formula & symmetry & case & method & elastic strain energy [meV atom⁻¹] & uniaxial tensile stress (negative in compression) [GPa] \\
\hline
In7GaAs4Bi4 & Pm & -1% uniaxial strain along [010] & DFT-PBEsol & 0.435 & -0.416 \\